DFT results

With HSE06 with spin-orbit coupling where it matters, averaged at 300 K, we obtain for rhombohedral MgIn<sub>2</sub>N<sub>2</sub> (R-3m, #166) a HSE06 mean hole effective mass m<sub>h</sub>* of 0.53 m₀.
With HSE06 with spin-orbit coupling where it matters, averaged at 300 K, over all directions, we obtain for monoclinic VSbO<sub>4</sub> (vanadium antimonate) (C2/c, #15) (carriers: holes) a HSE06 mean hole effective mass m<sub>h</sub>* of 1.05 m₀.
With HSE06 with spin-orbit coupling where it matters, averaged at 300 K, over all directions, we obtain for hexagonal Mg<sub>2</sub>ZnBN<sub>3</sub> (P6<sub>3</sub>/mmc, #194) a HSE06 mean hole effective mass m<sub>h</sub>* of 0.89 m₀.
Calculations on hexagonal zinc indium sulfide (P-3m1, #164) with HSE06 with spin-orbit coupling where it matters, averaged at 300 K yield a HSE06 mean hole effective mass m<sub>h</sub>* of 3.39 m₀.
Calculations on tetragonal LiCdInP<sub>2</sub> (P-4m2, #115) with HSE06 with spin-orbit coupling where it matters, averaged at 300 K yield a HSE06 mean hole effective mass m<sub>h</sub>* of 0.40 m₀.
With HSE06 with spin-orbit coupling where it matters, averaged at 300 K, we obtain for rhombohedral ZnInPTe (R3m, #160) (carriers: both) a HSE06 mean hole effective mass m<sub>h</sub>* of 0.36 m₀.
Calculations on tetragonal BaPbSe<sub>2</sub> (I4<sub>1</sub>/amd, #141) (carriers: both) with HSE06 with spin-orbit coupling where it matters, averaged at 300 K yield a HSE06 mean hole effective mass m<sub>h</sub>* of 0.45 m₀.
Calculations on orthorhombic CaCuO<sub>2</sub> (Cmcm, #63) (carriers: holes) with HSE06 with spin-orbit coupling where it matters, averaged at 300 K (remark: without spin-orbit coupling) yield a HSE06 mean hole effective mass m<sub>h</sub>* of 1.10 m₀.
With HSE06 with spin-orbit coupling where it matters, averaged at 300 K, over all directions, we obtain for orthorhombic SrPb<sub>2</sub>SeS<sub>2</sub> (Immm, #71) (carriers: holes) a HSE06 mean hole effective mass m<sub>h</sub>* of 0.31 m₀.
Calculations on BeIn2GeN4 (I-4) with HSE06 with spin-orbit coupling where it matters, averaged at 300 K, over all directions yield a HSE06 mean hole effective mass m<sub>h</sub>* of 0.84 m₀.
With HSE06 with spin-orbit coupling where it matters, averaged at 300 K, over all directions, we obtain for orthorhombic InS (indium monosulfide) (Pnnm, #58) a HSE06 mean hole effective mass m<sub>h</sub>* of 0.72 m₀.
Calculations on tetragonal TlF (thallium fluoride) (P4/nmm, #129) (carriers: holes) with HSE06 with spin-orbit coupling where it matters, averaged at 300 K yield a HSE06 mean hole effective mass m<sub>h</sub>* of 1.75 m₀.